Computed values

Compound  Space group  System  Theory  Remark  Result
solid Nd(C12H22NO2)3 (C12H22NO2 has SMILES CCC(C=C([O-])C(C)(C)C)=NCCOC)  -  molecular crystal, SG P-1, 2 f.u./primitive cell  PBE0-D4//rev-vdW-DF2  the same calculation in rev-vdW-DF2 missed its lab check on differences between like compounds; melting and decomposition are ignored; this method overstates metal-organics' vapor pressures, on average over tenfold  decadic logarithm of the saturation pressure p_sat in Pa at 25 °C -6.0; decadic logarithm of the saturation pressure p_sat in Pa at 225 °C 4.3; decadic logarithm of the saturation pressure p_sat in Pa at 275 °C 5.6; decadic logarithm of the saturation pressure p_sat in Pa at 325 °C 6.8; sublimation temperature at 1 Torr vapor pressure 436 K
Ni/Ir(111) (single adatom, B step, triangular microfacet)  -  -  PBEsol  the same calculation in r2SCAN+rVV10 missed its lab check on barriers  hop barrier on the terrace at the top of the step 0.240 eV; hopping activation energy along the base of the step 0.637 eV; E_hop for descent over the step (from the upper edge) 0.434 eV; Ehrlich-Schwoebel (ES) barrier, hopping mechanism, as descent saddle minus terrace saddle 0.172 eV; descent saddle-point energy for the exchange mechanism, relative to the upper-edge adsorption site 0.975 eV; Ehrlich–Schwöbel barrier via atomic exchange (saddle-point energy at the step minus that on the terrace) 0.713 eV
non-crystalline In-Ga oxide of metal composition In:Ga = 1:5  -  H atom (nearest O at 0.982 and 2.42 Å; its O has Ga at 1.92 Å (which has 3 O), In at 2.13 Å (6 O)) at an O vacancy with one H 3.1 Å away (charge 0; as a hydroxyl; the missing O was bonded to 1 In and 2 Ga; the metals nearest to the vacant site are Ga at 1.5 Å, Ga at 1.5 Å, Ga at 3.0 Å, In at 3.0 Å and In at 3.4 Å)  r2SCAN  a learned potential made the glass; this form is never the stable one in HSE06  s-like net spin within the atom's PAW radius -0.005 electrons
Ga/La co-substituted AlN in the layered hexagonal phase, kept flat, with cation-site fractions of 4.17% and 4.17%, respectively  -  fully relaxed, single Al44Ga2La2N48 SQS  r²SCAN+rVV10  not checked against measurements  lattice parameter a 3.331 Å; lattice constant c 4.257 Å
cubic boron nitride  F-43m  N-site As at a perfect (undissociated) screw dislocation, b = 1/2⟨110⟩, ξ ∥ ⟨110⟩, lowest-energy core among those found, 10.2 Å of line per defect  dielectric-dependent r²SCAN hybrid on r²SCAN geometries  the same calculation in r2SCAN missed its lab check in Si  defect–dislocation interaction energy at defect charge q = 0, with attraction counted as positive 1.16 eV
NbN  P-6m2  Fe on Nb's site, rich limits set by the pure elements or spontaneous vacancies, ignoring other compounds  r2SCAN  not checked against measurements  defect formation energy of dissolved Fe, Nb-rich chemical potentials, bulk Fe reference 2.78 eV; defect formation energy of dissolved Fe, N-rich chemical potentials, bulk Fe reference 0.13 eV
bare tetragonal SrTiO3(001), TiO2-ended  -  ordered monolayer of the amine C10H6F17N (R-NH2 → RNH2*, R = 1H,1H,2H,2H-perfluorodecyl), 2.2 molecules/nm², 2 per cell  rev-vdW-DF2  not checked against measurements  per-molecule reaction energy ΔEr (from the uncoated surface and gaseous reactant, ΔEr < 0 favorable) -1.95 eV; monolayer formation energy per unit area from the uncoated surface and the gas (negative if favourable) -4.3 eV/nm²
cubic ordered In0.25Al0.75P  P-43m  Sb_P, ordered alloy, elemental reference states for all atomic chemical potentials  rev-vdW-DF2 with HSE06 band edges  not checked against measurements  defect formation energy at mid-gap 1.31 eV; stable charge state q at midgap EF 0.00 e
defect complex of an oxygen vacancy and an added nitrogen atom near the a-SiO2/a-InGaZnO4 heterointerface  -  distance from interface 2 into the amorphous InGaZnO4: 1.2 Å  HISS  one site in one model; includes a wider rearrangement of the stack; a lower structure may be missing; the defect moves or rebonds away from this site; an unsure charge correction; not checked against measurements  ΔE_pass relative to N2 molecules, EF at mid-gap of a-InGaZnO4 (negative = exothermic) 0.39 eV; passivation reaction energy with NH3 as source and 3/2 H2 as by-product, EF at mid-gap of amorphous InGaZnO4 (negative if exothermic) 1.62 eV
amorphous Ga-Zn oxide (Ga:Zn = 2:1)  -  O atom (bonded to 3 Ga; 3.28 Å from the defect) at interstitial H (charge -1; as a hydroxyl; nearest metals Zn at 2.4 Å, Ga at 2.4 Å, Ga at 2.4 Å, Zn at 2.5 Å and Ga at 2.6 Å)  r2SCAN  not checked against measurements; a learned potential made the glass; metals trap two of the electrons; includes a lasting rearrangement of the glass; without the cell's charged background, about 0.2 eV higher per unit of positive charge; with the core hole its sign may differ  O 1s binding energy shift in the initial-state approximation, relative to the O mean in the pristine film 0.46 eV; initial-state O 1s core-level binding energy shift relative to the same atom in the defect-free structure -0.02 eV
gaseous RhCp(vtms)⁻  -  rearranged, anion of: (cyclopentadienyl)(vinyltrimethylsilane)rhodium  ωB97M-V//ωB97X-D3(BJ)  -  ground-state spin multiplicity (2S + 1) 2
GaAs  F-43m  Fe on Ga's site at the perfect screw dislocation, Burgers vector 1/2⟨110⟩, line along ⟨110⟩, core structure: glide set, reconstructed with a double period, one defect per 16.0 Å of line  HSE06 on r²SCAN geometries  the same calculation in r2SCAN missed its lab check in Si  defect–dislocation interaction energy at defect charge q = -1, with attraction counted as positive 0.49 eV; defect–dislocation interaction energy at defect charge q = 0, with attraction counted as positive 0.37 eV
α-cristobalite SiO2(101) slab bearing 4.9 single silanols (≡Si-OH) per square nanometer of surface  -  band of the Si-O stretch of O bonded to Hf and Si (mixed with the umbrella of SiH3 bonded to O; antisymmetric Hf-O stretch of O bonded to Hf and Si; the lower in wavenumber of 2 such; one mode per cell) at the reacting site after the step Hf-O-H* + SiH3(NiPr2) → Hf-O-SiH3* + HNiPr2 (earlier: HfCl4 binds at O-H and loses Cl as HCl, then H2O replaces the grafted group's Cl with OH, releasing HCl (three times)), in-plane cell area of 1.6 nm²  PBEsol  such values missed their lab check in r2SCAN+rVV10; the product may have lower forms  vibrational frequency in the harmonic approximation 1002 cm^-1
reaction SiH3CH3* → CH3* + SiH3* on Si-terminated tetragonal MoSi2(112) precovered with 6.5 CH3 per nm²  -  in-plane cell area 1.24 nm²  harmonic transition-state theory on r²SCAN+rVV10//rev-vdW-DF2  the same calculation in rev-vdW-DF2 missed its lab check on clean surfaces' barriers; the surface itself rearranges; the layer rearranges into a lower form than its reference; the layer has a lower arrangement that the search missed; the barrier may be far too high, as the path may not begin at the reactant's lowest pose; counts from the reactant's rearranged layer; the top may be too high, as its layer is in a higher form than the reactant's; may include a further rebuilding of the surface  lg(k_fwd/s⁻¹) at 200 °C -21.1; lg(k_fwd/s⁻¹) at 300 °C -15.5; lg(k_fwd/s⁻¹) at 400 °C -11.7
dissociation of adsorbed SiH3Cl into SiH3* and Cl* on Si-terminated NbSi2(10-12) bearing 7.8 CH3O per nm²  -  in-plane cell area 1.53 nm²  harmonic transition-state theory on r²SCAN+rVV10//rev-vdW-DF2  the same calculation in rev-vdW-DF2 missed its lab check on clean surfaces' barriers; the surface itself rearranges; the layer rearranges into a higher form than its reference, and a lower one may exist; the saddle has no imaginary mode on a rigid slab; the barrier may be too low, as DFT didn't follow the whole path  log₁₀(k_−1/s⁻¹), reverse step, per site with θ = 1 for each reacting adsorbate, T = 300 °C -0.6
InF3(01-12)  -  ligand transfer F* + Ga(CH3)3 → CH3* + GaF(CH3)2, which hands CH3 to a top In atom (originally bonded to 6 F), 1.17 nm² cell  r²SCAN+rVV10  the saddle may be that of another motion  ZPE correction to the transition-state energy (vs. separated reactants) 0.00 eV
β-Si3N4(0001) slab capped with 6.0 NH2/nm² and 6.0 NH/nm²  -  etch step (*N)2(*NH)Si(CF3) + HF(g) + H2O(g) → (*N)2SiF(CF3) + *NH2 + H2O(g) (HF breaking the Si-N back bond (to *NH), with H2O as the proton's relay), simulation cell of 1.50 nm²  r²SCAN+rVV10  the path runs on past a lower adduct  slab HOMO energy vs. vacuum after reaction, with any gas-phase product removed -4.76 eV; slab LUMO energy vs. vacuum after reaction, with any gas-phase product removed -0.77 eV; Δμ⊥ per cell (outward positive, post-step minus pre-step surface, any gas product gone) -0.11 e Å
argutite (germanium oxide)  -  Y_Ge, charge +1, spin 1, about C2v symmetry, nucleus: O with 2 Ge at 1.94 to 1.98 Å and 1 Y at 2.32 Å, with the most spin, mean of 2 alike  DD-PBE0 on HSE06 geometries  -  isotropic hyperfine parameter a for ¹⁷O -26.5 MHz; anisotropic part b of the ¹⁷O hyperfine interaction (A∥ = a_iso + 2b) -62.7 MHz; ¹⁷O NQCC -12.4 MHz; integrated spin magnetization in the atom's Voronoi volume 0.825 electrons
shorted thin-film capacitor of wurtzite-structured Al0.86B0.14N(0001) with N-terminated NbN(111) as top and bottom electrodes  -  film thickness 8 cation layers, ordered zigzag chains of the minor cation, B1-NbN constrained to the film's in-plane lattice, one domain  TASK on r²SCAN+rVV10 geometries  not checked against measurements; an electrode reconstructed; an interface reacted  electric field across the film thickness (negative when opposing the polarisation) -5.4 MV/cm
free-standing (001) slab of tetragonal (P42/nmc) Hf0.5Zr0.5O2 with 2 cation layers  -  3.6 x 3.6 x 5.2 Å reference cell for hkl, interleaved Hf and Zr planes, top and bottom surfaces each with 2 H2O adsorbed per 26 Å² cell  HSE06 on r²SCAN+rVV10 geometries  not checked against measurements; it may have no barrier to the lower form; the bare film was held to its symmetry; sensitive to the arrangement of H; only metastable  ionization potential change ΔI compared with the bare slab (bulk valence band top to vacuum level, both faces averaged) -1.80 eV
bilayer of GaSe-type Ga2SeTe (Se-Ga-Ga-Te from the bottom) on SnSe2 sliding from AbC AccA to AbC BaaB stacking  -  stacking written from the bottom layer up, anion sites capitalized, lattice mismatch fully accommodated by strain  optB86b-vdW  not checked against measurements; rough, as the gap is nearly or fully closed  change in electrostatic potential difference across the slab (vacuum above minus vacuum below) 8.5 mV; reversible 2D polarisation P⊥ (half the absolute change in perpendicular dipole moment per unit area) 0.038 pC/m
cubic ruthenium aluminide  Pm-3m  anti-site disordering, Bragg–Williams order parameter 0.00, with 1 for perfect order and 0 for complete disorder, initialized ferromagnetically  PBEsol  a cell changed shape, which a film might not allow; it may no longer have this structure; relaxed without spin  average local moment magnitude 0.00 μ_B; maximum magnitude of the on-site magnetic moment 0.01 μ_B
an adlayer of NH2 on Al-terminated Ni2Al3(10-11)  -  1.21 nm² cell  RPBE//rev-vdW-DF2  not checked against measurements; the surface itself rearranges; at best metastable in rev-vdW-DF2  E_f per adsorbate at 14.9 nm⁻² (average, referenced to NH3(g) and H2(g)) 0.26 eV
HF-mediated aqueous cleavage of the Si-O bond, deposited-SiO2 cluster model Si(OH)3-OC2H5  -  1 M etchant, 3 more waters treated explicitly, associative channel  r²SCAN-D4/SMD//B3LYP-D4  this method missed its lab check; in ωB97M-V/SMD it lies below a neighboring minimum, so is no barrier from that side  G_rel of the 2nd TS (2 H transfers, T = 25 °C, zero at isolated reactants) 33.9 kJ/mol